compound & system & theory & ¹³C Fermi contact term a [MHz] & ¹³C anisotropic hyperfine parameter b (A∥ = a + 2b) [MHz] & N↑ − N↓ in the atom's Voronoi cell [electrons] & integrated s spin density inside the atomic PAW sphere [electrons] & p-projected spin magnetization within the atom's PAW sphere [electrons] \\
\hline
4H-SiC & Os incorporated on the Si sublattice, 4H polytype, charge -1, spin 1/2, on the hexagonal site of Si, about Cs symmetry, nucleus: C with 4 Si at 1.88 to 1.90 Å, 4.77 Å from the atom with the most spin, mean of 2 alike & HSE06 & 26.0 & 1.31 & 0.017 & 0.004 & 0.007 \\
diamond (C) & substitutional Ru impurity, charge -1, spin 1/2, about C3v symmetry, nucleus: C with 4 C at 1.54 to 1.56 Å, 3.1 Å from the atom with the most spin, mean of 3 alike & HSE06 & 9.05 & 0.55 & 0.004 & 0.001 & 0.001 \\